Simulation summary

oxygen vacancy near the interface between Al₂O₃ and In-terminated InP(001), 0.7 Å into the amorphous Al2O3 from interface 2, the lower cation-terminated (001) face of InP against Al2O3, at a site bonded to 2 Al + 1 In | HISS (remark: one site in one model; a metastable level in HSE06; a lower structure may be missing; the same calculation in HSE06 missed its lab check) | (+2/+1) charge transition level above the VBM of InP 0.72 eV